Simulation summary

- Ti5Si3 [P63/mcm], dissolved Zn, rich limits set by the pure elements or spontaneous vacancies, ignoring other compounds: optB86b-vdW on r2SCAN geometries (remark: the same calculation in r2SCAN missed its lab check) equilibrium activation energy for diffusion by the Ti vacancy mechanism, relative to its most stable site (Ti-rich limit) 7.04 eV, Q (V_Ti mechanism, equilibrium, Si-rich, from the most stable site) 3.79 eV
- *CNH → *CN + *H on the Al/Ni-terminated NiAl(110) facet: harmonic transition-state theory on RPBE//rev-vdW-DF2 log10 of the forward rate coefficient in s⁻¹ at 200 °C 5.1, log10 of the forward rate coefficient in s⁻¹ at 300 °C 6.6, log10 of the forward rate coefficient in s⁻¹ at 400 °C 7.6, log10 k_b (s⁻¹ per site, unit coverages) at 300 °C 4.1
- SiH2OC(CH3)(CHC(CH3)(O)) on Ru(10-15): optB88-vdW//rev-vdW-DF2 (remark: the same calculation in rev-vdW-DF2 missed its lab check; some starts fell apart, so it may be short-lived) formation energy relative to CH4(g), H2O(g), SiH4(g) and H2(g) 0.88 eV
- a-InGaZnO4, Zn atom (bonded to 4 O; 2.65 Å from the defect) at an O vacancy holding two H (charge +2; as one H on metal and a hydroxyl; the missing O was bonded to 1 Ga and 3 Zn; nearest metals Zn at 1.8 Å, Zn at 1.9 Å, Zn at 2.7 Å, Ga at 3.1 Å and In at 3.4 Å): LAK on r2SCAN geometries (remark: such values missed their lab check; a learned potential made the glass) ⁶⁷Zn NMR quadrupolar coupling parameter C_Q -22.9 MHz
- gas-phase reaction GeH3(NH2) → GeH2(NH2) + H: a collision-limit estimate on CCSD(T)//PBE0-D3(BJ) (remark: not checked against measurements) log10 of an upper bound on the high-pressure rate constant in s⁻¹ at 200 °C -21.4, log10 of an upper bound on the high-pressure rate constant in s⁻¹ at 300 °C -14.7, log10 of an upper bound on the high-pressure rate constant in s⁻¹ at 400 °C -10.1
- the aqueous reaction H2O + As(OH)2(OAs(OH)2) → As(OH)3 + As(OH)3, undissociated molecules at 1 mol/L in pure water, no explicit solvent: ωB97M-V/C-PCM//B3LYP-D4 (remark: checked against only a few measurements) G(products) − G(reactants) at 25 °C -9.1 kJ mol⁻¹
- gaseous CF3COMe, name: 1,1,1-trifluoroacetone: r2SCAN-D4//ωB97X-D3(BJ) (remark: this method's mean absolute error is over its lab check's limit) IP_vert 10.48 eV, EA_ad 0.36 eV
- gaseous ZrHF2, name: difluorohydridozirconium: PBE0-D3(BJ)//ωB97X-D3(BJ) (remark: not checked against measurements) IP_vert 8.11 eV, adiabatic ionization energy (AIE) 7.71 eV, EA_vert 0.70 eV, EA_ad 0.80 eV, anion vertical electron detachment energy (VEDE) 0.87 eV
- amorphous HfO2 with 6.7 OH per nm², reaction O-H* + Hf(NMe2)4 → O-Hf(NMe2)3* + HNMe2 (Hf(NMe2)4 = tetrakis(dimethylamido)hafnium) at a full inhibitor layer of (diethylamino)trimethylsilane (bound by SiMe3(NEt2) + H* → SiC3H9* + C4H11N; 2.5 per nm²), less one molecule per cell,, 1.19 nm² cell, gas at 10 Pa: transition-state theory on optB88-vdW//r2SCAN+rVV10 (remark: not checked against measurements; from a constrained structure, not a true saddle; includes a rearrangement of the surface; one patch of a glass that a learned potential made; the top may be a constrained point on the way into the layer; with estimated vibrations) lg(r_net / s⁻¹) per site, competing pathways excluded, T = 150 °C 4.1, lg(r_net / s⁻¹) per site, competing pathways excluded, T = 250 °C 3.9, lg(r_net / s⁻¹) per site, competing pathways excluded, T = 350 °C 2.9
- α-quartz SiO2 [P3_221], interstitial carbon, in its lowest form at each charge: DD-r2SCAN (remark: not checked against measurements) relaxation volume in charge state -1 with the Fermi level at the valence band maximum 7.2 Å³, charge-state -1 relaxation volume, Fermi level pinned to the conduction band edge -13.5 Å³
- clean TiN(100) surface, tricarbonyl(2,3-dimethylbutadiene)ruthenium adsorbed on a full inhibitor layer of acetylacetone (enol) (bound by Hacac → C5H7O2* + ½ H2; 3.4 per nm²), less one molecule per cell,, 1.78 nm² cell, gas at 10 Pa: transition-state theory on optB88-vdW//r2SCAN+rVV10 (remark: not checked against measurements; its electronic state is in doubt; with estimated vibrations) log10 of the equilibrium fractional coverage by the intact molecule at 250 °C, ignoring reactions -9.6
- the reaction CH3F* → CH3* + F* on Al/Rh-terminated RhAl(110): RPBE//rev-vdW-DF2 E_a,app (from the gas-phase reactant) 0.95 eV
- clean (111) surface of copper, Hf(NO3)4 adsorbed on a full inhibitor layer of acetic acid (bound by AcOH → C2H3O2* + ½ H2; 6.7 per nm²), 1.48 nm² cell: optB88-vdW//r2SCAN+rVV10 (remark: not checked against measurements; the adsorbed precursor has a lower state, perhaps behind a barrier) energy change on adsorption of the intact molecule (negative if bound) -0.79 eV
- orthorhombic Pca2_1 HfO2 with Gd and Ti on 12.5% and 6.25% of the cation sites and compensating V_O on 3.12% of the O sites, stress-free, one quasi-random Hf26Gd4Ti2O62 cell, uniform polarization reversal with oxygen crossing the cation planes, through Pbcm: r2SCAN+rVV10 (remark: the polar phase is strongly distorted) mean anion–cation relative displacement 0.756 Å, average dynamical charge per anion along the switching path -2.01 e
- perovskite modification of SrTiO3, (001) film clamped to the lattice of SrRuO3, space group Cc: r2SCAN+rVV10 (remark: not checked against measurements; its symmetry isn't settled) effective co-ordination number of titanium 5.9, largest titanium shift from the ideal position 0.07 Å, largest oxygen shift from the ideal position 0.13 Å
- clean (110) surface of molybdenum, reaction Mo(C6H6)2 → C12H11Mo* + H* (by C-H scission) at a full inhibitor layer of acetic acid (bound by AcOH → C2H3O* + O* + ½ H2; 3.9 per nm²), less one molecule per cell,, 1.54 nm² cell, gas at 10 Pa: transition-state theory on rev-vdW-DF2//r2SCAN+rVV10 (remark: not checked against measurements; a spectator ligand has slipped on or left its metal; a structure isn't fully relaxed; an unconfirmed saddle; the inhibitors move aside, over an unknown barrier; with estimated vibrations) log10 of the reaction probability at 250 °C 0.0